{"compound": "TaZrYN2", "space_group": "No. 129", "method": "r2SCAN meta-GGA", "magnetization M [μ_B/atom]": 0.00}
{"compound": "Be2GeSiN4", "space_group": "No. 82", "method": "r2SCAN meta-GGA", "magnetization M [μ_B/atom]": 0.00}
{"compound": "Al3LiNaSbTe4", "space_group": "No. 6", "method": "r2SCAN+rVV10", "magnetization M [μ_B/atom]": 0.00}
{"compound": "Li2Ag4Ca3Mg3F18", "space_group": "P4/mmm", "method": "r2SCAN+rVV10", "magnetization M [μ_B/atom]": 0.00}
{"compound": "AcY2SeS3", "space_group": "No. 63", "method": "r2SCAN meta-GGA", "magnetization M [μ_B/atom]": 0.00}
{"compound": "LaC7", "space_group": "No. 12", "method": "r2SCAN+D4", "magnetization M [μ_B/atom]": 0.00}
{"compound": "LaRhPdP", "space_group": "Cmcm", "method": "GGA-PBEsol", "magnetization M [μ_B/atom]": 0.00}
{"compound": "AlFeCaSrO5", "space_group": "No. 19", "method": "r2SCAN meta-GGA", "magnetization M [μ_B/atom]": 0.00}
{"compound": "VNb4S4", "space_group": "No. 87", "method": "r2SCAN meta-GGA", "magnetization M [μ_B/atom]": 0.00}
{"compound": "Ni2GeSb", "space_group": "No. 51", "method": "r2SCAN meta-GGA", "magnetization M [μ_B/atom]": 0.00}
{"compound": "IrBiSe", "space_group": "No. 31", "method": "r2SCAN+rVV10", "magnetization M [μ_B/atom]": 0.00}
{"compound": "PtNi4", "space_group": "No. 87", "method": "r2SCAN meta-GGA", "magnetization M [μ_B/atom]": 0.70}